Computed values

We ran DD-PBE0 on HSE06 geometries on a substitutional ruthenium atom ($\mathrm{Ru_{Ge}}$) in Ge (at the measured lattice, charge -1, spin 1/2, about C3v symmetry, nucleus: Ge with 4 Ge at 2.44 to 2.45 Å, 7.94 Å from the atom with the most spin, mean of 3 alike) (remark: sensitive to the k-mesh; rough, as it's sensitive to the k-mesh; the isotropic part lacks core polarization) and found that its ⁷³Ge Fermi contact hyperfine interaction is -14.9 MHz and its anisotropic ⁷³Ge hyperfine coupling constant b (A∥ = a + 2b) is -0.34 MHz.